First-principles data

We ran r2SCAN meta-GGA on a dilute solid solution of magnesium in Co8Ir [#139] and found that its heat of solution of Mg is 0.36 eV, its heat of solution of Mg at saturation is 1.59 eV and its change of volume by one atom of Mg is 4.3 Å³.

We ran r2SCAN meta-GGA on a dilute Mg solute in NiIr3 [I4/mmm] and found that its heat of solution of Mg is -0.71 eV, its heat of solution of Mg at saturation is 0.53 eV and its change of volume by one atom of Mg is 3.7 Å³.

We ran r2SCAN meta-GGA on a dilute solid solution of magnesium in Zr6C5 [#12] and found that its heat of solution of Mg is 2.38 eV, its heat of solution of Mg at saturation is 2.38 eV and its change of volume by one atom of Mg is -0.2 Å³.

We ran r2SCAN meta-GGA on a dilute Mg solute in HfZrC2 [P4/mmm] and found that its heat of solution of Mg is 2.50 eV, its heat of solution of Mg at saturation is 2.50 eV and its change of volume by one atom of Mg is 0.3 Å³.

When a dilute Mg solute in Ru3Si [P4/mmm] is calculated with r2SCAN meta-GGA, the heat of solution of Mg is -0.58 eV, the heat of solution of Mg at saturation is 0.41 eV and the change of volume by one atom of Mg is 3.1 Å³.